Compound & System & Method & Remark & Isotropic 69Ga hyperfine parameter at the most spin-polarized atom in charge state +1 [MHz] \\
\hline
V_N–F pair near the SiO$_{2}$/GaN(1$\bar{1}$00) heterointerface & GaN side of interface 1, d = 0.5 Å & DFT-HSE06 & one site in one model; this method missed its lab check & 1178.2 \\